Simulation summary

Q: What does r²SCAN+rVV10 give for atomic F adsorbed on Si(111), with one CH3 on each top Si atom (adsorbate loading of 0.87 per nm²) (remark: not checked against measurements; a bond of the surface opens)?
A: The adsorption energy (negative if bound) is -2.96 eV and the adsorption energy (against half a free F2 molecule) is -2.10 eV.

Task: estimate the ωB97M-V/SMD//B3LYP-D4 result for the cleavage of the Si-N bond in Si(NHSiH<sub>3</sub>)<sub>3</sub>-NH<sub>2</sub> (a Si3N4 model cluster) by aqueous F⁻ (extra explicit waters: 3, etchant: 1 M, mechanism: associative) (remark: this method missed its lab check).
Answer: Gibbs energy of the reactant complex relative to the separated reactants (25 °C) 27.8 kJ/mol, Gibbs energy of the first transition state relative to the separated reactants (Si-F forms, 25 °C) 51.8 kJ/mol, Gibbs energy of the first intermediate relative to the separated reactants (adduct, 25 °C) 41.5 kJ/mol, Gibbs energy of the second intermediate relative to the separated reactants (adduct, 25 °C) 34.4 kJ/mol, Gibbs energy of the third transition state relative to the separated reactants (Si-N breaks, 25 °C) 59.9 kJ/mol and Gibbs energy of the product complex relative to the separated reactants (25 °C) -17.6 kJ/mol

Task: estimate the CCSD(T)//ωB97X-D3(BJ) result for the gas-phase dissociation NEt2 → CH3CHNCH2CH3 + H (parent molecule: diethylaminyl radical) (remark: not checked against measurements).
Answer: bond dissociation energy at 0 K 1.22 eV

Task: estimate the PBE0-D3(BJ)//ωB97X-D3(BJ) result for the gas-phase dissociative electron attachment e⁻ + IrCp(cod) → Ir(cod)⁻ + Cp (cod: 1,5-cyclooctadiene) (remark: not checked against measurements).
Answer: thermochemical threshold energy at 0 K 4.50 eV

Task: estimate the RPBE//rev-vdW-DF2 result for the elementary step Ru(PF<sub>3</sub>)<sub>2</sub>* + * → Ru(PF<sub>3</sub>)* + PF<sub>3</sub>* on Ru(0001) (remark: an earlier saddle may be higher).
Answer: activation barrier from the adsorbed reactant 0.31 eV

Q: What does r2SCAN give for a Zn atom (bonded to 4 O; 3.69 Å from the defect) at an O vacancy (charge 0; the missing O was bonded to 2 Ga and 1 Zn; nearest metals Ga at 1.4 Å, Zn at 1.8 Å, Ga at 2.1 Å, Ga at 3.3 Å and Zn at 3.3 Å) in non-crystalline Ga-Zn oxide of metal composition Ga:Zn = 1:1 (remark: such values missed their lab check; a learned potential made the glass)?
A: The quadrupole coupling C_Q of ⁶⁷Zn is 23.4 MHz and the field-gradient asymmetry η is 0.73.

Task: estimate the RPBE on r²SCAN geometries result for H interstitial at the (111) coherent twin boundary in cubic iridium (Ir) [Fm-3m, no. 225] (remark: not checked against measurements).
Answer: segregation energy (on the lowest site in the fault, negative if bound) 0.004 eV

Task: estimate the HSE06 on r²SCAN geometries result for an In atom (bonded to 5 O; 3.76 Å from the defect) at an O vacancy holding one H (charge -1; as H on metal; the missing O was bonded to 2 In and 2 Zn; nearest metals Zn at 1.5 Å, Zn at 2.1 Å, In at 2.5 Å, In at 2.5 Å and In at 2.9 Å) in amorphous In-Ga-Zn oxide (In:Ga:Zn = 2:1:1) (remark: such values missed their lab check, which had only other elements; a learned potential made the glass; it may ionize in a larger cell; metals trap two of the electrons, and in HSE06 such forms are almost never as stable as charge +1; includes a lasting rearrangement of the glass).
Answer: quadrupole coupling C_Q of ¹¹⁵In 257 MHz